Simulation summary

Q: What does r2SCAN with HSE06 band edges give for interstitial B (B_{i}) in tetragonal rutile stannic oxide (defect formation energy minimized over growth conditions) (remark: further charges may be stable)?
A: The formation energy (EF = Eg/2) is -1.63 eV.

Task: estimate the DFT-r2SCAN result for BaIr2In2 intermetallic (space group I4/mmm).
Answer: absolute value of the nuclear quadrupole coupling constant of iridium 108 MHz and highest nuclear quadrupole resonance frequency of iridium 54.0 MHz

Q: What does r2SCAN + SOC give for HfTiMoCo (space group F-43m)?
A: The magnetic anisotropy constant K is 1.89 MJ/m³ and the magnetocrystalline anisotropy energy is 0.73 meV per magnetic atom.

Q: What does r2SCAN+rVV10 give for NaHgBr3 (sodium mercury bromide) (space group P-1)?
A: The absolute value of the nuclear quadrupole coupling constant of mercury is 295 MHz and the highest nuclear quadrupole resonance frequency of mercury is 153 MHz.

Task: estimate the r2SCAN+rVV10 result for Sr2Ca3Sb3 (space group P63/mcm).
Answer: number of electrons per f.u. not assigned to any atom 0.18

Task: estimate the r2SCAN+rVV10 with HSE06 band edges result for NiAl(110) on AlPO4(10−12) (berlinite structure).
Answer: n-type SBH 3.00 eV

Q: What does r2SCAN + SOC give for TaNi5Pt6 intermetallic (space group Cmmm)?
A: The magnetic anisotropy constant K is 1.43 MJ/m³, the magnetocrystalline anisotropy energy is 0.29 meV per magnetic atom, the anisotropy field is 11 T, the magnetic hardness parameter κ is 4.10 and the theoretical limit of the magnetic energy product (BH)_max is 21 kJ/m³.

Task: estimate the DFT-HSE06 result for LiNpN2 (lithium neptunium nitride) (space group I41/amd).
Answer: theoretical E_gap 1.14 eV